Computed values

DFT (r2SCAN) predicts that CsAcPdO3 (C2/m) has a mean Bader basin volume (Cs) of 32.6 Å³, a mean Bader basin volume (Pd) of 17.6 Å³, a mean Bader basin volume (Ac) of 21.4 Å³ and a mean Bader basin volume (O) of 13.9 Å³.
r2SCAN+U+rVV10 shifted to the HSE06 gap gives FeUI6 (C2/m) a theoretical onset above band gap of 0.16 eV, an onset of direct absorption at 10 per μm of 3.83 eV, a direct absorption at 589 nm of 0.00 per μm and an efficiency of an ideal solar cell 0.5 μm thick by direct absorption of 5.9 %.
DFT (r2SCAN) predicts that LaNb2Co9 (R-3m) has a theoretical band gap of 0.0 eV.
DFT (r2SCAN) gives Zr3NbC2N2 (R-3m) a unscreened plasma energy of free electrons of 6.21 eV, a least unscreened plasma energy over polarisations of 5.72 eV, a lowest plasmon of 2.35 eV, a width of clear window above plasmon of 0.00 eV, a plasmonic quality −ε1/ε2 at 633 nm of 1.8 and a sunlight absorbed by an opaque piece of 33 %.
DFT (r2SCAN) gives Nd4Zr3O12 (P-1) (remark: 4f levels left out) an energy above hull of 13 meV/atom and a density of 6.31 g/cm³.
hybrid DFT (HSE06) predicts that Cs3Ba2USe6 (C2/m) has a theoretical band gap of 2.2 eV.
DFT (r2SCAN) gives ScNiIr2B (P4/mmm) a states at Fermi level with spin-orbit coupling of 0.11 per eV per atom and a cohesive energy with spin-orbit coupling of 6.17 eV/atom.
DFT (r2SCAN) gives CoIr (Pmmn) a reflectance (450 nm) of 66 %, a reflectance (550 nm) of 68 %, a reflectance (633 nm) of 67 % and a reflectance (650 nm) of 68 %.
r2SCAN+rVV10 gives C10H14O3Se (P-1) a mean Bader charge (C) of 0.26 e, a mean Bader charge (H) of 0.05 e, a mean Bader charge (O) of -1.14 e and a mean Bader charge (Se) of 0.03 e.
DFT (r2SCAN) predicts that Co2PdTe4 (Fd-3m) has a bulk modulus of 88 GPa.
DFT (r2SCAN) predicts that Ni9PdSb2 (P4/mmm) has a volume of 12 Å³ per atom.
DFT (r2SCAN) predicts that ErCoGe2 (Cmcm) has a mean interband ε2 from 800 to 2500 nm of 23.